Computed values

RhMn$_3$Ag$_2$ (Pm, #6) was studied in PBEsol, where its heat of formation equals 0.24 eV/atom.

Nb$_5$WCo$_4$ (P4/mmm, #123) (+0.75% uniaxial deformation along [001]) was studied in r2SCAN, where its mean ε$_{trans}$ equals -0.229 %.

Ta$_3$PdIr$_2$ (P4/mmm, #123) was studied in HSE06, where its min. optical phonon freq. at Γ (imag. as negative) equals 64.68 cm⁻¹.

Within GAM, In$_5$GaN$_2$As$_4$ (Cm, #8) is found to have a volume per atom of 24.9 A^3/atom.